DFT results

CsAu (cesium auride) (Fm-3m)
functional: HSE06 with spin-orbit coupling where it matters, averaged at 300 K
mean hole mass in HSE06: 0.52 mₑ

LiCaN4 (P4/mmm)
functional: DFT (r2SCAN)
density: 2.45 g/cm³
energy above competing phases: -1 meV/atom
cohesive energy: 4.27 eV/atom
states at Fermi level: 0.37 per eV per atom

Na2ZnSnS4 (I-42m)
functional: DFT (r2SCAN)
formation energy: -0.95 eV/atom

Sn6Bi3Sb (R3m)
functional: r²SCAN+rVV10
calculated band gap: 0.00 eV

ordered Sn0.2Ge0.8Te (R3m)
functional: hybrid DFT (HSE06)
calculated least direct gap: 0.80 eV

KNaNi2O4 (C2/m)
functional: hybrid DFT (HSE06)
formation energy: -1.26 eV/atom

YVGe3 (P63/mmc)
functional: DFT (r2SCAN)
volume: 18.5 Å³/atom

PdAu3Be4 (R3)
functional: linear response in r²SCAN
electron-phonon coupling λ: 0.61

Sn5PoTe4 (R3m), (10-14) slab
functional: r²SCAN+rVV10
surface energy: 0.41 J/m2

ScNi2B2C (scandium nickel borocarbide) (P4/mmm), (110) slab, spin-restricted
functional: DFT (r2SCAN)
work function: 3.80 eV

RhTeI (R3m)
functional: HSE06+D3
calculated band gap: 0.39 eV

Dy2MgSn2 (P4/mbm)
functional: DFT (r2SCAN)
density: 7.45 g/cm³
states at Fermi level: 0.309 per eV per atom